Within r²SCAN + transition-state theory with a kT/h prefactor, an unsaturated bond on a Si atom bonded to three C atoms, close to the interface of SiO2 on the polar faces of 4H-SiC, model 3 (0.6 Å into the 4H-SiC from interface 1, the Si face, (0001), of 4H-SiC against SiO2, total charge 0, reaction: Si• + H2 → Si-H + H) (remark: one path at one site in one model; the released atom ends up bonded, not free; the same calculation in HSE06 missed its lab check) is found to have a log10(k_rev/s⁻¹) with zero-point energy correction at 125 °C of -12.3 and a log10(k_rev/s⁻¹) with zero-point energy correction at 400 °C of -1.8.
an O vacancy near the interface of amorphous Al2O3 on amorphous InGaZnO4 (6.4 Å into the amorphous InGaZnO4 from interface 1, total charge 0, reaction: the O vacancy + H2 → 2 H on its cations) was studied in r²SCAN+rVV10 + transition-state theory with a kT/h prefactor (remark: one path at one site in one model; an end point may not be fully relaxed; more than one step, with one saddle converged; the path dips below its end; not checked against measurements), where its log10(k_rev/s⁻¹) with zero-point energy correction at 125 °C equals 2.8 and its log10(k_rev/s⁻¹) with zero-point energy correction at 400 °C equals 7.1.